First-principles data

crystal & space group & system & functional & remark & result & measured \\
\hline
Fe3Co & P4/mmm & - & r2SCAN & - & formation energy -0.13 eV atom⁻¹ & - \\
CaPd3P & P4/nmm & - & r2SCAN & - & formation energy -0.85 eV atom⁻¹ & - \\
PtSc$_{2}$ & No. 62 & (010) face & r2SCAN & - & electron work function 3.47 eV & - \\
Al$_{4}$ZnAs$_{4}$Se & No. 160 & - & r2SCAN & - & net magnetic moment μ 0.00 μB/atom & - \\
hafnium tritelluride & No. 11 & (10$\bar{2}$) face & LDA & - & γ$_{surf}$ 0.31 J/m^2 & - \\
K6Ti2O7 & P21/c & - & r2SCAN & - & crystallographic density D$_{x}$ 2.57 g/cc; energy above the lowest-energy combination of other phases 3 meV atom⁻¹; cohesive energy E$_{c}$ 4.71 eV atom⁻¹ & - \\
HfSe & No. 187 & - & r2SCAN+rVV10 & - & crystallographic density D$_{x}$ 11.18 g/cc; energy above the lowest-energy combination of other phases -70 meV atom⁻¹; cohesive energy E$_{c}$ 6.07 eV atom⁻¹; density of states at the Fermi energy 0.06 per eV per atom & - \\
Al$_{12}$Mg$_{16}$Y & No. 217 & - & r2SCAN & - & calculated electronic band gap 0.00 eV & - \\
Zn$_{5}$Eu & No. 191 & (10$\bar{1}$0) face & RPBE & on the EuZn side of (10−10), N next to Eu, H to Eu and Zn & dissociative adsorption barrier of gas-phase NH$_{3}$ (RPBE) 0.55 eV; DFT-RPBE NH$_{3}$ dissociation barrier relative to the adsorbed molecule 1.08 eV; RPBE transition-state energy for NH$_{3}$ dissociation 0.546 eV; RPBE dissociative adsorption energy of NH$_{3}$ (adjacent fragments) -0.63 eV & - \\
InBiSe$_{3}$ & No. 166 & spin-paired calculation & rev-vdW-DF2 & - & formation energy -0.43 eV atom⁻¹ & - \\
lithium aluminum oxide & No. 122 & (110) face & r2SCAN & - & adsorption energy of the undissociated H$_{2}$ molecule with the r²SCAN meta-GGA -0.28 eV & - \\
Al$_{2}$MgCa$_{4}$Si$_{3}$O$_{14}$ & No. 1 & - & r2SCAN & - & modulus of rigidity (G) 46 GPa; elastic modulus (E) 121 GPa & - \\
chalcopyrite silver aluminium selenide & No. 122 & wavelength: 589 & HSE06 with independent particles, at long wavelengths & - & static refractive index (HSE06, independent-particle approximation) 2.38; HSE06 independent-particle birefringence in the long-wavelength limit 0.050 & refractive index = 2.47 (chalcopyrite) \\
Ce$_{4}$LiNa$_{4}$Rb$_{7}$F$_{24}$ & P1 & - & r2SCAN+U & the magnetic order is undecided & net magnetic moment μ 0.10 μB/atom & - \\
Zn$_{2}$BaO$_{3}$ & No. 71 & - & HSE06 & - & calculated electronic band gap 3.18 eV & - \\
IrRu$_{2}$ & No. 139 & - & r2SCAN & - & atomic volume 13.8 A^3/atom & - \\
rhombohedral antimony & - & (02$\bar{2}$1) face & rev-vdW-DF2 & - & γ$_{surf}$ 0.41 J/m^2 & - \\
CoCu3Al4 & P4/mmm & (110) surface & r2SCAN & - & electron work function 4.66 eV & - \\
NbTiC$_{2}$ & No. 12 & - & r2SCAN & - & atomic volume 10.7 A^3/atom & - \\
AgSe2 & Pa-3 & - & r2SCAN & - & formation energy -0.09 eV atom⁻¹ & - \\
ordered ZnSiSb$_{1.9375}$As$_{0.0625}$ & No. 5 & (101) face & r2SCAN & may be polar & γ$_{surf}$ 0.65 J/m^2 & - \\
lithium calcium aluminum fluoride (LiCAF) & - & - & PBE0 & - & formation energy -3.75 eV atom⁻¹ & - \\
SrCu2GeS4 & I-42m & - & an optimally tuned hybrid (PBE-based) & - & WF spread Ω for the orbital used to tune the hybrid 0.65 Å² & - \\
MoZrSi & No. 62 & (112) face & r2SCAN & - & γ$_{surf}$ 2.38 J/m^2 & - \\